DFT results

| compound | symmetry | case | theory | remark | result |
|---|---|---|---|---|---|
| ScIr2Ga | Fm-3m | +1% biaxial strain in the (110) plane | hybrid DFT (HSE06) | without LO-TO splitting | highest zone-center phonon 299 cm⁻¹ |
| monoclinic Br4 In1 K1 Rb2 | P2/m, monoclinic | uniaxially strained by +2% along [001] | DFT (r2SCAN) | - | energy relative to the unstrained cell 0.624 meV/atom; uniaxial stress, positive in tension 0.264 GPa |
| orthorhombic Cu2 Mg1 S2 Se2 Si1 | Fmm2, orthorhombic | - | PET-OMAD-S (machine-learned potential) | - | shear modulus (Hill average) 25.82 GPa; Young's modulus (Hill average) 69.19 GPa; Poisson's ratio (Hill average) 0.340; longitudinal speed of sound in a polycrystal 5.026 km/s; transverse speed of sound in a polycrystal 2.475 km/s; elastic Debye temperature 306.0 K |
| tetragonal Ge1 Se5 Zn4 | I4, tetragonal | - | DFT-LDA | - | formation energy -0.41 eV per atom |